Calculated properties

We ran r2SCAN+rVV10 on a parallel bilayer of GaSe-type InTe with its upper layer shifted 1/6 of the cell's long diagonal from AbbA AbbA stacking (sites lettered from the bottom, anions in capitals, AbbA BccB is at 1/3) (remark: not checked against measurements) and found that its E_rel (reference: AbbA BccB stacking) is 63.61 meV per unit cell, its interlayer gap Δz between the interfacial atomic planes is 3.893 Å and its potential step (top vacuum minus bottom vacuum) is -4.7 mV.